{"formula": "NW", "sg": "P6_3/mmc", "case": "ε_[1-100] = +2.25%, uniaxial", "xc": "LAK", "density of states within about 0.2 eV of the Fermi level [states/eV per atom]": 0.295}